{"formula": "rutile TiO2 with 1 Al for Ti and 1 interstitial H in 16 formula units", "case": "lowest arrangement found, stress-free, space group P1", "xc": "DD-PBE0 on r2SCAN+rVV10 geometries", "remark": "not checked against measurements; the rutile cell can't hold a distortion that may lower it", "computed band gap Eg [eV]": 3.18}
{"formula": "fcc Ag Σ9 (771)/(-5-57) [1-10] asymmetric tilt GB", "xc": "PBEsol", "remark": "not checked against measurements; a lower structure may exist", "W_sep [J/m^2]": 1.72}
{"formula": "AlMe3 adsorbed on chlorinated monoclinic HfO2(-111), with 2.3 terminal Cl and 6.9 bridging Cl per nm²", "case": "adsorbed as the whole molecule, 0.76 per square nanometre", "xc": "ωB97M-V//r2SCAN+rVV10", "remark": "not checked against measurements", "adsorption energy referenced to half a gas-phase Al2Me6 dimer [eV]": -0.17}
{"formula": "methylated amorphous SiO2 (a model of SiOCH), with 2.8 Si-CH3 and 1.4 OH per nm²", "case": "N,N-dimethylaniline adsorbed, 1.45 nm² cell, gas at 10 Pa", "xc": "transition-state theory on r2SCAN+rVV10", "remark": "not checked against measurements; one patch of a glass that a learned potential made; the slab may have a lower form", "base-10 logarithm of the equilibrium fractional coverage of the intact adsorbate at 250 °C, without reactions": -6.4}
{"formula": "amorphous Si3N4 with 4.3 × 10¹⁴ F/cm² and 4.3 × 10¹⁴ NH/cm²", "case": "reaction N-H* + Ru(tmm)(CO)3 → N-Ru(CO)3(tmm·H)* (Ru(tmm)(CO)3 = tricarbonyl(trimethylenemethane)ruthenium), cell footprint 1.16 nm²", "xc": "rev-vdW-DF2//r2SCAN+rVV10", "remark": "r2SCAN+rVV10 missed its lab check on barriers; its edge-sharing tetrahedra may be unusually reactive; one patch of a glass that a learned potential made; the saddle may be that of another motion; the slab has a lower form", "activation barrier from the adsorbed state [eV]": 1.41, "TS energy relative to separated reactants [eV]": 0.81}
{"formula": "low-density a-InGaZnO4 model with ρ = 5.53 g·cm⁻³", "case": "O atom (neighbours Zn at 1.87 Å (which has 3 O), Zn at 2.02 Å (4 O), In at 2.13 Å (6 O); 2.38 Å from the defect) with the most spin in its sphere at interstitial H (charge 0; as H on metal; nearest metals Zn at 1.7 Å, Zn at 1.8 Å, Ga at 2.6 Å, Ga at 3.3 Å and Zn at 3.3 Å)", "xc": "r2SCAN", "remark": "a learned potential made the glass; this form is never the stable one in HSE06", "local s spin magnetization inside the PAW sphere [electrons]": 0.007, "l = 1 projected spin population in the atom's PAW augmentation sphere [electrons]": 0.260}
{"formula": "ScO(OH)(g) dissociating to ScO(g) and OH(g)", "xc": "CCSD(T)//ωB97X-D3(BJ)", "remark": "not checked against measurements", "bond strength (BDE, 0 K) [eV]": 4.77}
{"formula": "NiSi2(s) growth from the gas-phase reactants Ni(PF3)4 + 2 SiCl4 + 4 H2 with 4 PF3 and 8 HCl as gaseous by-products", "xc": "rev-vdW-DF2", "remark": "this method missed its lab check, putting depositions too far uphill", "reaction energy without zero-point or thermal corrections [eV]": 6.78, "Gibbs free energy of reaction at 200 °C and 1 bar partial pressure of each gas [eV]": 2.69, "Gibbs free energy of reaction at 300 °C and 1 bar partial pressure of each gas [eV]": 1.89, "Gibbs free energy of reaction at 400 °C and 1 bar partial pressure of each gas [eV]": 1.10}
{"formula": "TiN(111) covered by 2/3 ML O + 1/3 ML OH, both on the N sites that continue the bulk lattice", "case": "surface Ti atom (bonded to 3 O, and to O of the adsorbate; 0.6 Å above the adsorbate-free surface's top heavy atom) beside reacted O3 (split into O (on Ti) and O2 (on Ti)), 1.08 nm⁻² coverage", "xc": "r2SCAN ΔSCF on r2SCAN+rVV10 geometries", "remark": "its lab check passed, but had no case like this; an idealized termination; its calibration, in a metal, may not carry over; other products may be lower", "Ti 2p3/2 core-level binding energy (CLBE, Fermi-level reference, aligned to one measured peak) [eV]": 456.15}
{"formula": "amorphous In-Ga-Zn-O (In:Ga:Zn = 3:1:2)", "case": "Zn atom (neighbours O at 1.95, 1.96, 1.98 and 2.14 Å; H at 1.73 Å; nearest metal Ga at 2.88 Å; 1.73 Å from the defect) at interstitial H (charge 0; as H on metal; nearest metals Zn at 1.7 Å, In at 2.6 Å, In at 2.7 Å, Zn at 3.0 Å and Ga at 3.0 Å)", "xc": "LAK on r2SCAN geometries", "remark": "a learned potential made the glass; the structure isn't a minimum in HSE06; the isotropic part lacks core polarization; this form is never the stable one in HSE06", "a_iso(⁶⁷Zn) [MHz]": -51.1, "principal ⁶⁷Zn hyperfine coupling constant of smallest magnitude [MHz]": -25.4, "intermediate-magnitude principal component of the zinc-67 hyperfine interaction [MHz]": -58.8, "⁶⁷Zn hyperfine principal value (largest in magnitude) [MHz]": -69.0}
{"formula": "non-crystalline Ga-Zn oxide of metal composition Ga:Zn = 5:1", "case": "Ga atom (bonded to 4 O at 1.82 to 1.85 Å), defect-free quenched configuration #1", "xc": "LAK on r2SCAN geometries", "remark": "such values missed their lab check; a learned potential made the glass", "⁷¹Ga NMR quadrupolar coupling parameter C_Q [MHz]": 17.0}
{"formula": "Hf0.5Zr0.5O2:La,Y (antipolar Pbca, La = 6.25% of cations, Y = 6.25% of cations, compensating V_O = 3.12% of O sites)", "case": "unstressed, disorder represented by a single Hf14Zr14La2Y2O62 quasirandom cell", "xc": "r2SCAN", "remark": "not checked against measurements", "energy relative to the polar orthorhombic Pca2_1 phase [meV per formula unit]": 0.1}